{"formula": "AlH(CH3)2(ad) → Al(CH3)2(ad) + H(ad) on Al/Ni-terminated NiAl(110) precovered with CH3 at 5.3 × 10¹⁴ cm⁻²", "case": "cell cross-section 0.94 nm^2", "xc": "rev-vdW-DF2", "Al-H separation at the saddle point for the dissociating bond [angstrom]": 3.03, "imaginary frequency of the transition state (magnitude, rigid slab) [cm^-1]": 290, "net Bader charge of the adsorbate at the transition state [e]": 0.00, "zero-point vibrational energy correction to the forward reaction barrier [eV]": -0.04}